DFT results

When the (101) surface of orthorhombic ScYO3 (Ibca, orthorhombic) (top layer YO2, then O, from the bulk band edges) is calculated with HSE06, the CBM depth below vacuum is 0.49 eV.
When the (11-23) surface of beta-LaSc3B4O12 (R32, rhombohedral) (top layer O, then 2 O and B, from the bulk band edges) is calculated with HSE06, the CBM depth below vacuum is 0.92 eV.
We ran r²SCAN on the (100) surface of monoclinic Sr(NO2)2·H2O (P21, monoclinic) (top layer 2 O (out of O2H), then 2 N (out of N2O), O (out of N2O), N, H (out of O2H) and 2 O, from the bulk band edges) and found that its CBM depth below vacuum is 4.65 eV.
We ran HSE06 on the (001) surface of triclinic AlGa3Cu4Se8 (P1, triclinic) (top layer Cu, then Se, Cu, Se and Al, from the bulk band edges) and found that its CBM depth below vacuum is 4.10 eV.
When the (010) surface of CsSO3F (P21/c) (ending in OF over Cs, from the bulk band edges) is calculated with r²SCAN, the CBM depth below vacuum is 1.10 eV.
We ran HSE06 on the (01-15) surface of delafossite CuYO2 (R-3m, rhombohedral) (top layer half a layer of Cu, then YO2, from the bulk band edges) and found that its CBM depth below vacuum is 1.19 eV.
When the (011) surface of orthorhombic Na2TmWO8P (Ibca, orthorhombic) (top layer Na, then Tm, from the bulk band edges) is calculated with r²SCAN (remark: 4f levels left out), the CBM depth below vacuum is 1.05 eV.
We ran r²SCAN on the (101) surface of tetragonal SmSF (P4/nmm, tetragonal) (top layer S, then F, from the bulk band edges) (remark: 4f levels left out) and found that its CBM depth below vacuum is 4.67 eV.